{"compound": "unsupported (001) nanosheet comprising 6 cationic layers of t-HfO₂ (P42/nmc)", "system": "3.6 × 3.6 × 5.2 Å cell setting, -3% equibiaxial strain, adsorbate-free", "method": "r2SCAN+rVV10", "remark": "not checked against measurements", "in-plane stress along the cell's 4.89 Å edge (of the equally strained bulk crystal, positive if tensile) [GPa]": -20.92, "in-plane stress perpendicular to the cell's 4.89 Å edge (of the equally strained bulk crystal, positive if tensile) [GPa]": -20.92, "in-plane shear stress magnitude along the cell's 4.89 Å edge (of the equally strained bulk crystal) [GPa]": 0.05, "surface stress along the cell's 4.89 Å edge (positive if tensile) [N/m]": 4.32, "surface stress perpendicular to the cell's 4.89 Å edge (positive if tensile) [N/m]": 4.32, "magnitude of the shear surface stress along the cell's 4.89 Å edge [N/m]": 6.16}